BiCrCl6 in C2 (on the lattice of BiCrBr6) was studied in HSE, where its highest spin moment of any atom equals 2.896 μB.